* polar orthorhombic (Pca21) HfO2 with Al on 6.25% of the cation sites and compensating vacancies on 1.56% of the O sites, stress-free, one quasi-random Hf30Al2O63 cell, uniform polarization reversal through the tetragonal structure: r²SCAN (remark: the same calculation in r2SCAN+rVV10 missed its lab check; the tetragonal structure is distorted; real films switch at far lower fields) theoretical intrinsic coercivity from the steepest slope of the polarization-reversal path, forward 11.4 MV/cm, intrinsic coercive field from max. dE/dP along the path, backward switching 8.3 MV/cm
* Hf₀.₅Zr₀.₅O₂ with niobium on 12.5% of its cation sites and charge-compensating vacancies on 3.12% of its cation sites, in the polar orthorhombic Pca2_1 phase, zero stress, one Zr₁₄Hf₁₃Nb₄O₆₄ SQS supercell, coherent switching, oxygen moving across the cation planes, Pbcm pathway: GGA-PBEsol (remark: the same calculation in r2SCAN+rVV10 missed its lab check; real films switch at far lower fields) theoretical intrinsic coercivity from the steepest slope of the polarization-reversal path, forward 17.5 MV/cm, intrinsic coercive field from max. dE/dP along the path, backward switching 19.3 MV/cm
* polar orthorhombic (Pca21) HfO2 with La on 6.25% of the cation sites, Sc on 6.25% of the cation sites and compensating vacancies on 3.12% of the O sites, stress-free, one quasi-random Hf28La2Sc2O62 cell, uniform polarization reversal with the polar and spacer layers swapping roles: r2SCAN+rVV10 (remark: this method missed its lab check; real films switch at far lower fields) theoretical intrinsic coercivity from the steepest slope of the polarization-reversal path, forward 13.5 MV/cm, intrinsic coercive field from max. dE/dP along the path, backward switching 10.8 MV/cm
* polar orthorhombic (Pca21) ZrO2 with Y on 12.5% of the cation sites and Mo on 6.25% of the cation sites, stress-free, one quasi-random Zr26Y4Mo2O64 cell, uniform polarization reversal with the polar and spacer layers swapping roles: LDA (remark: the same calculation in r2SCAN+rVV10 missed its lab check; real films switch at far lower fields) theoretical intrinsic coercivity from the steepest slope of the polarization-reversal path, forward 8.6 MV/cm, intrinsic coercive field from max. dE/dP along the path, backward switching 10.0 MV/cm
* wurtzite AlN doped with 33.3% Er on the cation sites, zero external stress, single Al₃₂Er₁₆N₄₈ SQS cell, concerted ferroelectric switching via layered hexagonal geometry: r2SCAN+rVV10 (remark: this method missed its lab check; real films switch at far lower fields) theoretical intrinsic coercivity from the steepest slope of the polarization-reversal path, forward 23.0 MV/cm, intrinsic coercive field from max. dE/dP along the path, backward switching 24.1 MV/cm
* (Ca, Ti)-codoped w-AlN with Ca on 16.7% and Ti on 16.7% of cation sites, zero external stress, single Al₃₂Ca₈Ti₈N₄₈ SQS cell, concerted ferroelectric switching via layered hexagonal geometry: GGA-PBEsol (remark: the same calculation in r2SCAN+rVV10 missed its lab check; real films switch at far lower fields) theoretical intrinsic coercivity from the steepest slope of the polarization-reversal path, forward 18.4 MV/cm, intrinsic coercive field from max. dE/dP along the path, backward switching 16.2 MV/cm
* germanium-doped ZrO₂ in the polar Pca2_1 phase, Ge on 6.25% of cation sites, (111) film, -1% biaxial strain, Zr₃₀Ge₂O₆₄ SQS cell, homogeneous polarization switching via Pbcm with O crossing the cation planes: r²SCAN (remark: the same calculation in r2SCAN+rVV10 missed its lab check; real films switch at far lower fields) theoretical intrinsic coercivity from the steepest slope of the polarization-reversal path, forward 16.9 MV/cm, intrinsic coercive field from max. dE/dP along the path, backward switching 17.6 MV/cm
* polar orthorhombic (Pca21) ZrO2 with Gd on 12.5% of the cation sites and Ta on 12.5% of the cation sites, stress-free, one quasi-random Zr24Gd4Ta4O64 cell, uniform polarization reversal with oxygen crossing the cation planes, through Pbcm: r2SCAN+rVV10 (remark: this method missed its lab check; real films switch at far lower fields) theoretical intrinsic coercivity from the steepest slope of the polarization-reversal path, forward 13.2 MV/cm, intrinsic coercive field from max. dE/dP along the path, backward switching 14.0 MV/cm
* polar orthorhombic (Pca21) Hf0.5Zr0.5O2 with Ce on 6.25% of the cation sites, (001) film at 0% biaxial strain, one quasi-random Hf15Zr15Ce2O64 cell, uniform polarization reversal with oxygen crossing the cation planes, through Pbcm: r2SCAN+rVV10 (remark: this method missed its lab check; real films switch at far lower fields) theoretical intrinsic coercivity from the steepest slope of the polarization-reversal path, forward 15.3 MV/cm, intrinsic coercive field from max. dE/dP along the path, backward switching 15.3 MV/cm
* wurtzite GaN doped with 8.33% B on the cation sites, Ga₄₄B₄N₄₈ SQS (one configuration), (0001) film strained biaxially by -2%, homogeneous +P to -P or reverse switching through the layered hexagonal structure: r2SCAN+rVV10 (remark: this method missed its lab check; real films switch at far lower fields) theoretical intrinsic coercivity from the steepest slope of the polarization-reversal path, forward 47.9 MV/cm, intrinsic coercive field from max. dE/dP along the path, backward switching 48.3 MV/cm
* polar orthorhombic (Pca21) ZrO2 with Sc on 6.25% of the cation sites and compensating vacancies on 1.56% of the O sites, (001) film at +3% biaxial strain, one quasi-random Zr30Sc2O63 cell, uniform polarization reversal with oxygen crossing the cation planes, through Pbcm: r²SCAN (remark: the same calculation in r2SCAN+rVV10 missed its lab check; real films switch at far lower fields) theoretical intrinsic coercivity from the steepest slope of the polarization-reversal path, forward 15.6 MV/cm, intrinsic coercive field from max. dE/dP along the path, backward switching 15.3 MV/cm
* polar Pca2₁ orthorhombic ZrO₂, (111) film at +3% in-plane biaxial strain, single-domain switching, polar and nonpolar (spacer) layers trading places: r²SCAN (remark: the same calculation in r2SCAN+rVV10 missed its lab check; another path to the same state is lower; real films switch at far lower fields) theoretical intrinsic coercivity from the steepest slope of the polarization-reversal path, forward 10.0 MV/cm, intrinsic coercive field from max. dE/dP along the path, backward switching 10.0 MV/cm
* lead-doped HfO₂ in the polar Pca2_1 phase, Pb on 6.25% of cation sites with compensating V_O on 3.12% of O sites, zero stress, single Hf₃₀Pb₂O₆₂ SQS, homogeneous polarization switching via the tetragonal phase: LDA (remark: the same calculation in r2SCAN+rVV10 missed its lab check; the tetragonal structure is distorted; real films switch at far lower fields) theoretical intrinsic coercivity from the steepest slope of the polarization-reversal path, forward 23.0 MV/cm, intrinsic coercive field from max. dE/dP along the path, backward switching 13.9 MV/cm
* iron-doped ZrO₂ in the polar Pca2_1 phase, Fe on 18.8% of cation sites with compensating V_O on 4.69% of O sites, zero stress, one Zr₂₆Fe₆O₆₁ SQS supercell, coherent switching, oxygen moving across the cation planes, Pbcm pathway: r2SCAN+rVV10 (remark: this method missed its lab check; real films switch at far lower fields) theoretical intrinsic coercivity from the steepest slope of the polarization-reversal path, forward 13.0 MV/cm, intrinsic coercive field from max. dE/dP along the path, backward switching 10.7 MV/cm
* wurtzite Al₀.₆₇Sc₀.₃₃N doped with 16.7% Ga on the cation sites, Al₂₄Sc₁₆Ga₈N₄₈ SQS (one configuration), (0001) film strained biaxially by -3%, homogeneous +P to -P or reverse switching through the layered hexagonal structure: GGA-PBEsol (remark: the same calculation in r2SCAN+rVV10 missed its lab check; real films switch at far lower fields) theoretical intrinsic coercivity from the steepest slope of the polarization-reversal path, forward 33.9 MV/cm, intrinsic coercive field from max. dE/dP along the path, backward switching 34.4 MV/cm
* Sc,Ta-codoped polar orthorhombic ZrO₂ (Pca2₁) with 12.5% Sc and 12.5% Ta on the cation sites, zero stress, one Zr₂₄Sc₄Ta₄O₆₄ SQS supercell, coherent switching, oxygen moving across the cation planes, Pbcm pathway: r2SCAN+rVV10 (remark: this method missed its lab check; real films switch at far lower fields) theoretical intrinsic coercivity from the steepest slope of the polarization-reversal path, forward 15.4 MV/cm, intrinsic coercive field from max. dE/dP along the path, backward switching 14.5 MV/cm
* wurtzite GaN doped with 4.17% Gd on the cation sites, zero external stress, single Ga₄₆Gd₂N₄₈ SQS cell, concerted ferroelectric switching via layered hexagonal geometry: GGA-PBEsol (remark: the same calculation in r2SCAN+rVV10 missed its lab check; real films switch at far lower fields) theoretical intrinsic coercivity from the steepest slope of the polarization-reversal path, forward 37.3 MV/cm, intrinsic coercive field from max. dE/dP along the path, backward switching 37.4 MV/cm
* (Mg, Ti)-codoped w-Al₀.₆₇Sc₀.₃₃N with Mg on 2.08% and Ti on 2.08% of cation sites, zero external stress, single Al₃₀Sc₁₆TiMgN₄₈ SQS cell, concerted ferroelectric switching via layered hexagonal geometry: r²SCAN (remark: the same calculation in r2SCAN+rVV10 missed its lab check; real films switch at far lower fields) theoretical intrinsic coercivity from the steepest slope of the polarization-reversal path, forward 12.1 MV/cm, intrinsic coercive field from max. dE/dP along the path, backward switching 11.3 MV/cm
* wurtzite AlN doped with 41.7% Sc on the cation sites, Al₂₈Sc₂₀N₄₈ SQS (one configuration), (0001) film strained biaxially by -3%, homogeneous +P to -P or reverse switching through the layered hexagonal structure: r²SCAN (remark: the same calculation in r2SCAN+rVV10 missed its lab check; real films switch at far lower fields) theoretical intrinsic coercivity from the steepest slope of the polarization-reversal path, forward 32.6 MV/cm, intrinsic coercive field from max. dE/dP along the path, backward switching 32.7 MV/cm
* wurtzite Al₀.₆₇Sc₀.₃₃N with 2.08% Ti on the cation sublattice and 2.08% C on the anion sublattice, zero external stress, single Al₃₁Sc₁₆TiCN₄₇ SQS cell, concerted ferroelectric switching via layered hexagonal geometry: LDA (remark: the same calculation in r2SCAN+rVV10 missed its lab check; real films switch at far lower fields) theoretical intrinsic coercivity from the steepest slope of the polarization-reversal path, forward 7.6 MV/cm, intrinsic coercive field from max. dE/dP along the path, backward switching 7.3 MV/cm
* wurtzite Ga₀.₇₅Sc₀.₂₅N doped with 2.08% Gd on the cation sites, zero external stress, single Ga₃₅Sc₁₂GdN₄₈ SQS cell, concerted ferroelectric switching via layered hexagonal geometry: r²SCAN (remark: the same calculation in r2SCAN+rVV10 missed its lab check; real films switch at far lower fields) theoretical intrinsic coercivity from the steepest slope of the polarization-reversal path, forward 26.3 MV/cm, intrinsic coercive field from max. dE/dP along the path, backward switching 26.1 MV/cm
* (Mg, Ta)-codoped w-AlN with Mg on 16.7% and Ta on 8.33% of cation sites, Al₃₆Mg₈Ta₄N₄₈ SQS (one configuration), (0001) film strained biaxially by -1%, homogeneous +P to -P or reverse switching through the layered hexagonal structure: r²SCAN (remark: the same calculation in r2SCAN+rVV10 missed its lab check; real films switch at far lower fields) theoretical intrinsic coercivity from the steepest slope of the polarization-reversal path, forward 35.5 MV/cm, intrinsic coercive field from max. dE/dP along the path, backward switching 34.0 MV/cm
* gadolinium-doped Hf₀.₅Zr₀.₅O₂ in the polar Pca2_1 phase, Gd on 6.25% of cation sites with compensating V_O on 1.56% of O sites, (001) film, -2% biaxial strain, Hf₁₅Zr₁₅Gd₂O₆₃ SQS cell, homogeneous polarization switching via Pbcm with O crossing the cation planes: GGA-PBEsol (remark: the same calculation in r2SCAN+rVV10 missed its lab check; real films switch at far lower fields) theoretical intrinsic coercivity from the steepest slope of the polarization-reversal path, forward 18.6 MV/cm, intrinsic coercive field from max. dE/dP along the path, backward switching 17.6 MV/cm
* polar o-phase ZrO₂ (Pca2_1) doped with La on 6.25% of cation sites, with 1.56% of the O sites vacant for charge compensation and a further 1.56% vacant uncompensated, zero stress, single Zr₃₀La₂O₆₂ SQS, homogeneous polarization switching via the tetragonal phase: r²SCAN (remark: the same calculation in r2SCAN+rVV10 missed its lab check; an electronic state is unsure; real films switch at far lower fields) theoretical intrinsic coercivity from the steepest slope of the polarization-reversal path, forward 27.4 MV/cm, intrinsic coercive field from max. dE/dP along the path, backward switching 4.0 MV/cm